zincblende SiGe (F-43m), complex of an interstitial H atom and a B-for-Ge substitution, an ordered alloy, charge 0, C3v symmetry by RPBE at r2SCAN's lattice → bond length r(H–B) at the defect centre (64-site cell, one-point Brillouin-zone sampling) 1.334 Å
c-silicon, complex of an interstitial H atom and substitutional B, charge 0, C3v symmetry by DFT (r2SCAN) → bond length r(H–B) at the defect centre (64-site cell, one-point Brillouin-zone sampling) 1.338 Å, total spin moment m_spin 0 μ_B